First-principles data

PtTa₂Se₆, Sn on the Ta site (Sn_Ta) in a sheet, 1/6 substitution / SevenNet-l3i5 (machine-learned potential) / substitution energy E_sub 1.93 eV
YCd₂SbO₆ (space group R3, #146), Mo on the Sb site (Mo_Sb), 1/4 substitution / r2SCAN meta-GGA / substitution energy E_sub -0.69 eV
Ti₆Ir₇Al₁₆ (space group Fm3̄m, #225), Ni on the Al site (Ni_Al) (13-fold site), 1/16 substitution / DFT (PBEsol) / substitution energy E_sub 1.19 eV
Mg₃Gd (space group Fm3̄m, #225), Y on the Gd site (Y_Gd), 1/8 substitution / MACE-MPA-0 (machine-learned potential) (remark: not the ground state) / substitution energy E_sub -0.03 eV
Cu3SbS4 (space group Pmn21), F substituting for S (site 3 of 3), 1 in 16 / r2SCAN meta-GGA / substitution energy E_sub -1.99 eV
τ-MnAl (space group P4/mmm), Sb substituting for Mn, 1 in 16 / TM (remark: doubtful: it includes the strain energy of another functional's geometry) / substitution energy E_sub 2.06 eV
Zr5N2 (space group P-1), Ti substituting for Zr (site 2 of 3), 1 in 20 / MACE-MPA-0 (machine-learned potential) / substitution energy E_sub 0.21 eV
dihafnium silicide (space group I4/mcm, #140), Zn on the Si site (Zn_Si), 1/8 substitution / PET-OMat-S (machine-learned potential) / substitution energy E_sub 1.87 eV
CaMgScIn (space group F4̄3m, #216), Cd on the Mg site (Cd_Mg), 1/8 substitution / PET-OMat-S (machine-learned potential) / substitution energy E_sub -0.47 eV
Mg12In3Ga (space group P4/mmm), Au substituting for Mg (site 4 of 5), 1 in 48 / r2SCAN meta-GGA / substitution energy E_sub -0.76 eV
Rb₂K₂CdP₂ (space group R3̄m, #166), Ba on the Rb site (Ba_Rb), 1/8 substitution / DFT (PBEsol) / substitution energy E_sub -0.36 eV
monoclinic gallium(III) sulfide, Cd on the Ga site (Cd_Ga) (site 2 of 2), 1/12 substitution / r2SCAN+rVV10 / substitution energy E_sub 1.48 eV
Hf₂Ge (space group I4/mcm, #140), In on the Ge site (In_Ge), 1/8 substitution / DFT (PBEsol) / substitution energy E_sub 2.14 eV
anti-rutile dititanium nitride, In on the Ti site (In_Ti), 1/16 substitution / DFT (PBEsol) / substitution energy E_sub 3.80 eV
Cd3HgTe4 (space group Amm2), Ga substituting for Hg, 1 in 4 / r2SCAN+SOC (remark: doubtful: it includes the strain energy of another functional's geometry) / substitution energy E_sub 0.22 eV
layered lithium niobite, Ge on the Li site (Ge_Li), 1/8 substitution / DFT (PBEsol) / substitution energy E_sub 6.51 eV
TaV₃Mo₄ (space group Pmmm, #47), Ti on the vanadium site (Ti_V) (site 1 of 2), 1/12 substitution / r2SCAN meta-GGA / substitution energy E_sub 0.31 eV
Sn4Si4CGe7 (space group P1), In substituting for Si (site 4 of 4), 1 in 8 / r2SCAN meta-GGA / substitution energy E_sub 0.31 eV
Ca2RhPdN (space group P4/mmm), C substituting for N, 1 in 6 / HSE06 hybrid DFT (remark: doubtful: it includes the strain energy of another functional's geometry) / substitution energy E_sub 1.22 eV
In₃Al₄P₆As (space group Cm, #8), Pb on the Al site (Pb_Al) (site 3 of 4), 1/12 substitution / r2SCAN meta-GGA / substitution energy E_sub 2.32 eV
W2B (space group I4/mcm), Ge substituting for W, 1 in 16 / PET-OMAD-S (machine-learned potential) / substitution energy E_sub 1.98 eV
β′-molybdenum trioxide, Te on the Mo site (Te_Mo) (site 1 of 2), 1/8 substitution / AM05 (remark: doubtful: it includes the strain energy of another functional's geometry) / substitution energy E_sub 4.78 eV
Mg₂Cu₃Ga (space group P6₃/mmc, #194), Hg on the Ga site (Hg_Ga), 1/6 substitution / DFT (PBEsol) / substitution energy E_sub 0.77 eV
Ge6STe5 (space group P1), P substituting for Te (site 4 of 5), 1 in 10 / r2SCAN+SOC (remark: doubtful: it includes the strain energy of another functional's geometry) / substitution energy E_sub 0.63 eV